{"formula": "one hydrogen atom introduced into the amorphous Ta4N5 structure", "case": "mean over cells, at the highest saddle of the easiest endless path", "xc": "DFT (r2SCAN)", "remark": "a learned potential made the glass", "distance from H to the nearest host atom [Å]": 1.44, "coordination number of H": 3.7}